We ran DFT (PBEsol) on HfNTa in P4/nmm, tetragonal and found that its modulus of elasticity in shear is 105 GPa and its Young's modulus (Y) is 275 GPa.

We ran r2SCAN meta-GGA on Ca6OZn2 in P21/c, monoclinic and found that its modulus of elasticity in shear is 13 GPa and its Young's modulus (Y) is 34 GPa.

We ran r2SCAN+U on Ca12Fe8GeO48Si3Zr8 in I-4, tetragonal and found that its modulus of elasticity in shear is 64 GPa and its Young's modulus (Y) is 164 GPa.

When hexagonal CW in P-6m2, hexagonal is calculated with DFT (PBEsol), the modulus of elasticity in shear is 296 GPa and the Young's modulus (Y) is 715 GPa. In the lab, it shows a shear modulus of 282 GPa (hexagonal) and a Young's modulus of 708.04 GPa.